PET-OMat-S (machine-learned potential) predicts that YRuSn2 (space group Cmcm) has a bulk modulus K of 94 GPa.

DFT-r2SCAN gives a (110)-oriented Heusler HfPd2Al surface (t_film = 6.7 Å) a work function φ of 4.03 eV.

HSE12 predicts that a (110)-oriented Hf3In4 surface (space group P4/mbm) (t_film = 14.3 Å) has a work function φ of 4.08 eV.

DFT-HSE06 gives V_{Au}^{0} (site 4 of 4) in Au4Ga3Sn3 (space group P3m1) (vs. pure elements, 40 atoms/cell) (remark: doubtful: it includes the strain energy of another functional's geometry) a defect formation energy of 0.74 eV.